First-principles data

crystal	space group	case	functional	remark	result
diffusion of the interstitial C along the coincidence interface of RuAl(110) with Ti(0001)	-	10:18 surface cells in registry, relative rotation 5.3°, titanium strained by -2.2% and -4.2%	DFT-PBEsol	the same calculation in r2SCAN missed its lab check; an idealized interface; the defect probably lies lower away from the interface	E$_{seg}$ relative to the same defect in bulk RuAl (negative = bound) -1.65 eV
Co	P63/mmc	under a constant hydrostatic pressure of 8 GPa, in tension along [0001], other stresses relaxed, stress and strain counted from the hydrostatic state	DFT-PBEsol	-	transverse strain perpendicular to the loading direction and to [2-1-10] at 1% tensile strain -0.2 %; transverse strain perpendicular to the loading direction and to [2-1-10] at 2.5% tensile strain -0.5 %; transverse strain perpendicular to the loading direction and to [2-1-10] at 5% tensile strain -1.0 %; transverse strain perpendicular to the loading direction and to [2-1-10] at 7.5% tensile strain -1.4 %; transverse strain perpendicular to the loading direction and to [2-1-10] at 10% tensile strain -1.7 %
C	#227	nitrogen–germanium defect pair (N$_\text{C}$–Ge$_\text{C}$), charge 0, spin 1/2, about Cs symmetry, nucleus: C with 4 C at 1.53 to 1.54 Å, 3.72 Å from the atom with the most spin, mean of 2 alike	PBEsol on HSE06 geometries	-	A$_{iso}$(¹³C) 15.3 MHz; ¹³C anisotropic hyperfine parameter b (A∥ = a + 2b) 1.19 MHz; site spin magnetisation (Voronoi-cell integration) 0.011 electrons
Cu$_2$Al$_3$	#164	freestanding 0.2 nm thick membrane with (11-20) surface orientation, made, 1 monolayer	RPBE on rescaled r2SCAN geometries	this method missed its lab check on elements' work functions	work function Φ 4.17 eV
amorphous SiO$_2$ surface model (OH coverage = 4.1 nm⁻²)	-	gain peak (mostly the umbrella of CH3 bonded to C) in the infrared difference spectrum (after less before, reacting groups only, field normal to the surface, 20 cm-1 line width) of the step O-H* + SiMe3(NEt2) → O-SiMe2(NEt2)* + CH4, cell covering 1.5 square nanometres	r2SCAN+rVV10	not checked against measurements; one small patch, and a learned potential made the glass; the product may have lower forms	IR intensity increase ΔI per cell, as one line of the same peak height 10 km/mol
amorphous phase of In-Ga-Zn-O with 2:1:3 cation stoichiometry	-	24 In atoms, defect-free, melt-quenched sample 3	DFT-r2SCAN	not checked against measurements; a learned potential made the glass	average initial-state In 1s binding energy shift of the 8 atoms coordinated by 5 O, relative to the average over all In atoms 0.08 eV; average initial-state In 1s binding energy shift of the 14 atoms coordinated by 6 O, relative to the average over all In atoms -0.07 eV
zinc-blende GaP	F-43m	O on P's site next to a vacancy of Ga, charge 0, spin 1, about C3v symmetry	DFT-HSE06	-	sum of Ga atomic spin populations 0.17 electrons; sum of O atomic spin populations 0.00 electrons; sum of P atomic spin populations 1.83 electrons
HfZrO4	P-1	Cd on Hf's site, an ordered alloy	DFT-r2SCAN	this charge state isn't settled	net atomic charge of Cd from Bader analysis, defect charge state +1 1.36 e
amorphous phase of In-Ga-Zn-O with 1:3:6 cation stoichiometry	-	O atom (bonded to 1 In, 1 Ga and 1 Zn; 2.65 Å from the defect) at interstitial H (charge +1; as a hydroxyl; nearest metals Ga at 2.5 Å, Zn at 2.6 Å, In at 3.0 Å, Zn at 3.0 Å and Zn at 3.1 Å)	LAK on r2SCAN geometries	such values missed their lab check; a learned potential made the glass	NQCC C_Q for ¹⁷O 4.08 MHz
4H-SiC	-	defect pair of vanadium incorporated on the silicon sublattice and phosphorus incorporated on the silicon sublattice, 4H polytype, charge +1, spin 1/2, on the quasi-cubic site of Si and the quasi-cubic site of Si, about C1 symmetry, nucleus: P with 4 C at 1.78 to 1.82 Å, part of the defect, 3.12 Å from the atom with the most spin	r2SCAN on HSE06 geometries	-	site spin magnetisation (Voronoi-cell integration) 0.013 electrons
GaAs	-	oxygen–arsenic defect pair (O$_\text{As}$–As$_\text{Ga}$), charge -1, atom: Ga with 1 O at 1.89 Å and 3 As at 2.44 to 2.56 Å, 1.9 Å from the defect	PBEsol ΔSCF on r2SCAN geometries	such values missed their lab check, which had only other elements; one k-point can split like atoms by about 0.3 eV; it probably gave Ga-O's shift in GaAs the wrong sign	ΔE$_B$(Ga 2p) relative to the perfect crystal -0.17 eV
a-InGaZnO$_4$ (cooling rate 3 K/ps)	-	O atom (bonded to 1 In and 2 Ga; 3.35 Å from the defect) at an O vacancy (charge +2; the missing O was bonded to 1 In, 1 Ga and 1 Zn; nearest metals In at 2.1 Å, Ga at 2.4 Å, Zn at 2.7 Å, Ga at 3.6 Å and Ga at 3.7 Å)	LAK on r2SCAN geometries	such values missed their lab check; a learned potential made the glass; includes a lasting rearrangement of the glass	NQCC C_Q for ¹⁷O 4.48 MHz
one O atom on free-standing monolayer h-BN with a four-atom hole (one N and its three neighbours) whose 6 rim atoms are replaced by O	-	where it lands	HSE06-D3(BJ) on r2SCAN+rVV10 geometries	bonds of the sheet break open	calculated Γ-point energy gap E$_g$ in a supercell with 68 sheet atoms 5.84 eV
Si(111), with one H on each top Si atom	-	reaction Si-H* + Zr(NMe2)4 → Si-Zr(NMe2)3* + HNMe2 (ligand exchange on a hydrogen-ended surface), 1.15 nm² cell	HSE06-D3(BJ)//r2SCAN+rVV10	not checked against measurements; a lower path may exist	activation energy E$_a$ measured from the adsorbed state 0.56 eV; ΔE$_{TS}$ (vs. separated reactants) -0.23 eV; transition-state energy relative to the adsorbed products 0.59 eV; overall activation energy (maximum energy increase from any state to any later state, including desorption) 0.56 eV
one additional F atom incorporated in an amorphous Ta$_4$N matrix	-	single cell, highest saddle along the lowest-barrier percolating path, neighbours Ta at 2.15, 2.17, 2.23, 2.30 Å, no ZPE	PBEsol on rescaled r2SCAN geometries	not checked against measurements; a most stable site has a host atom moved to another place, and a lower one may have been missed; for H in metallic glasses such barriers are mostly above the measured ones; a learned potential made the glass	diffusion activation energy E$_D$ 1.59 eV
SiCl4 adsorbed on Co/Si-terminated CoSi(100) precovered with 0.6 iPr-dad per nm²	-	1.56 nm² cell, iPr-dad: 1,4-diisopropyl-1,4-diazabutadiene	rev-vdW-DF2	this method missed its lab check on clean surfaces	binding energy to the surface (negative if bound) -0.69 eV
GaAlAs$_2$:Zn (P-4m2, 12.5% of Ga sites, [Zn] = 1.4×10²¹ cm⁻³)	-	ordered alloy supercell, periodic charge-neutral doping, pristine r2SCAN lattice constants, SOC not included	LAK on r2SCAN geometries	not checked against measurements	host-core-aligned shift of the valence band maximum (VBM) with doping 0.148 eV; VBM spectral weight 96 %; fraction of the valence band edge state on zinc 4.1 %; ΔE$_C$ on doping (host-core aligned) 0.172 eV; spectral weight P$_{Km}$(k) of the conduction band edge state 95 %; atom-projected weight of Zn at the conduction band edge E$_C$ 2.8 %
alpha-Al$_2$O$_3$	-	zinc–carbon defect pair (Zn$_\text{Al}$–C$_\text{Al}$), charge +3, spin 3/2, about C3 symmetry, nucleus: Al with 6 O at 1.81 to 1.98 Å, 1.94 Å from the atom with the most spin, mean of 3 alike	r2SCAN on HSE06 geometries	a state with opposed spins is lower; the ground state is unsure; the isotropic part lacks core polarization	²⁷Al isotropic hyperfine coupling constant -5.69 MHz; ²⁷Al anisotropic hyperfine constant b (A∥ = a + 2b) 0.43 MHz
aqueous HF etching of the Ge-O bond in a Ge(GeH$_3$)$_2$(OH)-OGeH$_3$ cluster modelling native germanium oxide	-	with 3 extra explicit water molecules and 1 M etchant, via an associative route other than the lowest route identified	LC-ωPBE-D3(BJ)/SMD//B3LYP-D4	this method missed its lab check	Gibbs free energy barrier at 25 °C (largest rise from the reactants or any preceding minimum) 57.2 kJ mol⁻¹
gaseous WF3Cl	-	name: chlorotrifluorotungsten	G0W0@ωB97X-D3(BJ)//ωB97X-D3(BJ)	not checked against measurements; a ground state's spin is unsure	ionisation energy of occupied level 7, counted from the highest, degenerate levels grouped 16.4 eV; ionisation energy of occupied level 8, counted from the highest, degenerate levels grouped 16.9 eV; ionisation energy of occupied level 9, counted from the highest, degenerate levels grouped 17.5 eV; ionisation energy of occupied level 10, counted from the highest, degenerate levels grouped 18.5 eV; ionisation energy of occupied level 11, counted from the highest, degenerate levels grouped 25.8 eV; ionisation energy of occupied level 12, counted from the highest, degenerate levels grouped 36.8 eV
*CH$_2$C(O)CHC(O)O → *CHC(O)CHC(O)O + *H over Pt(111)	-	-	harmonic transition-state theory on RPBE//rev-vdW-DF2	-	decadic logarithm of the forward rate coefficient in s⁻¹ at 200 °C 2.3; decadic logarithm of the forward rate coefficient in s⁻¹ at 300 °C 4.2; decadic logarithm of the forward rate coefficient in s⁻¹ at 400 °C 5.5; log10 k$_b$ (s⁻¹ per site, unit coverages) at 300 °C 6.8
pristine Cu(100)	-	O atom (bonded to N) of intact adsorbed NO, adsorbate coverage of 0.99 per nm²	r2SCAN on r2SCAN+rVV10 geometries	-	Bader atomic charge q(O) in the electronic ground state -0.45 e; Bader charge of O with the core hole (hole charge included) -0.47 e; extra electrons in the adsorbate's Bader volumes with the core hole relative to the ground state (overestimate of charge transfer) 1.04
diffusion of the Si self-interstitial along the (211) twin boundary in C11b WSi2	-	-	DFT-r2SCAN	not checked against measurements	E$_{seg}$ relative to the same defect in bulk WSi$_2$ (negative = bound) -3.85 eV
antiferrodistortive SrTiO$_3$	-	magnesium incorporated on the titanium sublattice, overall spin moment 1 μB when the defect charge is -1, 0 μB when it is -2	DFT-HSE06	one charge is never the lowest (negative U); depends on the cell's size; the host itself traps this carrier about as well; may include a distortion of the host itself	(-/2-) thermodynamic transition level above the valence band edge 0.27 eV; (-/2-) thermodynamic transition level below the conduction band edge 3.08 eV